Computed values

LAK with a full core hole on r2SCAN geometries gives an O atom (neighbours Ga at 1.83 Å (which has 4 O), Zn at 2.00 Å (4 O), In at 2.06 Å (5 O)) in amorphous InGaZnO4 of low density (4.75 g/cm³) (defect-free, quenched sample 7, 1 eV broadening, energy scale calibrated to ZnO's measured peak) (remark: such values missed their lab check; a learned potential made the glass) an E$_{onset}$ (O K-edge, σ = 0.25 Mb) of 531.93 eV, an intensity-weighted mean energy of the O K-edge absorption (528–548 eV) of 538.34 eV and a X-ray energy at which the O K-edge absorption has its only peak of 535.0 eV.